We ran rev-vdW-DF2 on the band of the antisymmetric C-H stretch of CH3 bonded to Si (24 modes per cell) on alpha-cristobalite SiO<sub>2</sub>(101) with mixed OSiMe3/OH termination (2.4 and 2.4 groups/nm², respectively) (cell area 1.6 nm²) (remark: not checked against measurements; one of several forms of this termination) and found that its infrared intensity (per cell, field normal to the surface) is 33 km/mol.

When an isolated pair of neutral O and Xe atoms (lowest electronic state found, head-on collision, by centre-of-mass energy) is calculated with scalar-relativistic Hartree-Fock (remark: not checked against measurements), the distance of closest approach (at 1 eV) is 2.379 Å, the distance of closest approach (at 3 eV) is 1.937 Å, the distance of closest approach (at 10 eV) is 1.411 Å, the distance of closest approach (at 30 eV) is 1.186 Å, the distance of closest approach (at 100 eV) is 0.945 Å and the distance of closest approach (at 300 eV) is 0.705 Å.

When hydrogen interstitial (H_i) in amorphous In-Ga oxide with In:Ga = 1:1 (q = -1, hydroxyl with O–Ga = 1.92 Å and O–In = 2.14 Å, next O at 1.6 Å from H) is calculated with DFT (r2SCAN) (remark: a learned potential made the glass; this method's wavenumbers just missed their lab check), the harmonic O-H stretch wavenumber is 2849 cm-1, the O-H bond length is 1.007 Å and the Bader charge of H is 0.62 e.

We ran LDA on PBEsol geometries on random vacancies on the V sublattice of trivanadium silicide in No. 223 (defect-to-lattice-site ratio 6.2:100, corresponding to 8% of the vanadium positions) and found that its density of states at the Fermi level is 1.1 states/(eV atom).

When MgIn in P4/mmm is calculated with r²SCAN+SOC + Boltzmann transport (remark: the same calculation in r2SCAN missed its lab check), the phonon-limited resistivity at 373 K (along a) is 6.74 μΩ cm, the phonon-limited resistivity at 373 K (along c) is 8.10 μΩ cm and the phonon-limited resistivity at 373 K (averaged over directions) is 7.14 μΩ cm.

We ran transition-state theory on ωB97M-V//r²SCAN+rVV10 on the reaction Si-H* + Mo(MeCp)(CO)2(NO) → Si-Mo(CO)2(NO)* + MeCpH (Mo(MeCp)(CO)2(NO) = dicarbonyl(methylcyclopentadienyl)(nitrosyl)molybdenum) on Si(100)-(2×1), with one H on each dimer atom (1.18 nm² cell, gas at 10 Pa) (remark: r2SCAN+rVV10 missed its lab check on sticking probabilities; with estimated vibrations) and found that its log10 of the rate constant of the reaction from the adsorbed state in s⁻¹ (250 °C) is -11.3.

When the O-vacancy pair (O<sub>i</sub>–V<sub>Si</sub>) in 4H-silicon carbide (4H polytype, charge +1, spin 1/2, on the hexagonal site of Si, about Cs symmetry, nucleus: O with 3 C at 1.65 to 1.66 Å, part of the defect, 2.6 Å from the atom with the most spin) is calculated with r²SCAN on HSE06 geometries (remark: a lower, rearranged state exists; in a test radical the isotropic part was over 25% off the all-electron value), the isotropic ¹⁷O hyperfine coupling a is -93.0 MHz and the axial ¹⁷O hyperfine coupling b (A∥ = a + 2b) is -3.94 MHz.

When an O atom (bonded to 3 Ga; 3.94 Å from the defect) at interstitial H (charge +1; as a hydroxyl; nearest metals Ga at 2.3 Å, Ga at 2.4 Å, Ga at 2.5 Å, In at 3.1 Å and In at 3.2 Å) in a-InGaO (In:Ga = 1:5) is calculated with DFT (r2SCAN) (remark: not checked against measurements; a learned potential made the glass; without the cell's charged background, about 0.2 eV higher per unit of positive charge; with the core hole its sign may differ), the initial-state O 1s binding-energy shift (relative to its element's mean in the defect-free film) is 0.20 eV and the initial-state O 1s binding-energy shift (relative to the same atom without the defect) is 0.16 eV.

We ran r²SCAN-D4//ωB97X-D3(BJ) on gaseous Mo(NtBu)2Br2 (name: dibromobis(tert-butylimido)molybdenum) (remark: not checked against measurements) and found that its vertical ionization energy is 8.32 eV, its adiabatic ionization energy is 7.76 eV, its vertical electron affinity is 0.92 eV, its adiabatic electron affinity is 1.64 eV and its anion vertical detachment energy is 2.00 eV.

When bis(ethylcyclopentadienyl)ruthenium adsorbed on a full inhibitor layer of acetylacetone (enol) (bound by Hacac + NH2* → C5H7O2* + NH3; 3.4 per nm²) on a-Si<sub>3</sub>N<sub>4</sub> with 4.3 NH<sub>2</sub>/nm² and 4.3 NH/nm² (surface cell area 1.16 nm², p = 10 Pa) is calculated with transition-state theory on ωB97M-V//r²SCAN+rVV10 (remark: not checked against measurements; one patch of a glass that a learned potential made; the slab has a lower form; with estimated vibrations), the log10 of the equilibrium fractional coverage by the intact molecule, ignoring reactions (250 °C) is -6.6.

When AlN(10-10), starting from the clean surface, with 4.3 N per nm² each exchanged for 3 Br (0.93 nm² surface cell) is calculated with rev-vdW-DF2//r²SCAN+rVV10 (remark: a rebuilt layer, which a real surface needn't reach), the shift of the vacuum level from the unmodified surface (against the potential deep in the slab) is 2.33 eV.

We ran harmonic transition-state theory on rev-vdW-DF2 on the splitting of adsorbed CH<sub>2</sub>OH into adsorbed CHOH and one hydrogen adatom on the silicon-terminated (10-11) plane of hexagonal MoSi<sub>2</sub> (remark: this method missed its lab check on barriers; the surface itself rearranges) and found that its log10 of the forward rate constant in s⁻¹ (200 °C) is 4.9, its log10 of the forward rate constant in s⁻¹ (300 °C) is 6.4 and its log10 of the forward rate constant in s⁻¹ (400 °C) is 7.5.